Task: estimate the HSE06 (partly with r²SCAN force constants) + T-matrix result for a Cr_i center in 3C-silicon carbide in F-43m, No. 216 (q = +1, spin state 2S = 5) (remark: not checked against measurements; the defect's scattering is probably a little low; a charged defect's resonance can depend on the cell's size; leaves out scattering by the defect's spin or reorientation).
Answer: lowest resonant phonon-scattering frequency (sharp or broad, from the scattering phase shifts) 6.9 THz